Computed values

compound & case & method & mean length of the stretching bonds [Å] & Cartesian force constant between the bond's two atoms (along the bond) [eV/Å²] \\
\hline
OH-terminated α-cristobalite SiO2(101) with 4.9 single Si-OH groups per nm² & band of the Ru-C stretch of CH bonded to two C and Ru (one mode per cell) at the reacting site before the step O-Ru(C5H5)* + H2O → O-Ru(OH)* + CpH (earlier: RuCp2 binds at O-H and loses Cp as CpH), cell area 1.6 nm² & r²SCAN+rVV10 & 2.084 & 9.8 \\